First-principles data

r2SCAN+D4 gives MgZn3F8 (No. 71) a static dielectric constant of 6.8.
DFT-r2SCAN predicts that YWN3 (No. 161) has a static dielectric constant of 64.7.
DFT-r2SCAN gives Mg2AgInSe4 (No. 121) (at 3 GPa) a static dielectric constant of 7.8.
DFT-PBEsol gives CsBe4P3 (No. 123) (+2% uniaxial strain along [100], other dimensions held) (remark: doubtful) a static dielectric constant of 16.5.
DFT-r2SCAN predicts that Ba2BeN2 (I4/mmm) (-1.5% uniaxial strain along [100]) (remark: doubtful) has a static dielectric constant of 33.4.
DFT-r2SCAN predicts that Sr4SbCl5 (No. 71) has a static dielectric constant of 8.5.
DFT-r2SCAN predicts that HfTiSn2C4 (No. 156) has a static dielectric constant of 17.0.
DFT-PBEsol predicts that K2PbSTe (P21/m) (+2.4% shear strain between [100] and [010]) has a static dielectric constant of 10.1.
DFT-PBEsol predicts that Rb2AuH5 (I4mm) has a static dielectric constant of 6.3.
DFT-PBEsol gives BaSi6N8O (No. 44) (-2.4% biaxial strain in the (001) plane) a static dielectric constant of 12.8.
DFT-PBEsol predicts that CsRbSn2O3 (No. 5) (on the lattice of CsKSn2O3) (remark: doubtful) has a static dielectric constant of 9.2.
DFT-PBEsol predicts that ScZnAlO4 (No. 160) has a static dielectric constant of 13.5.
DFT-PBEsol predicts that Ag3AlGa2O6 (No. 12) (+1% uniaxial strain along [001]) (remark: doubtful) has a static dielectric constant of 11.3.
DFT-PBEsol gives ZnAl2HfN4 (No. 121) a static dielectric constant of 10.3.
DFT-r2SCAN gives BeCd2O3 (No. 44) (remark: doubtful) a static dielectric constant of 15.0.
DFT-PBEsol gives Zn2ZrO4 (No. 55) a static dielectric constant of 26.9.